Computed values

Cl6Cu2Mo [R3] / rev-vdW-DF2 / net magnetic moment: 0.22 μB per atom
Co2Pt3Cu2 [R3m] / GGA-PBEsol (remark: doubtful) / formation energy: 0.03 eV per atom
Co3Pt2PdNi2 [Pmmm], +2.4% uniaxial strain along [001] / EAM (force field) / energy relative to the unstrained cell: 2.039 meV/atom / uniaxial stress, positive in tension: 2.286 GPa
InNi2Pd [P4/mmm], -1% equibiaxial strain in (001) / CHGNet 0.3.0 (machine-learned potential) / energy relative to the unstrained cell: 0.830 meV/atom / mean in-plane stress, positive in tension: -0.933 GPa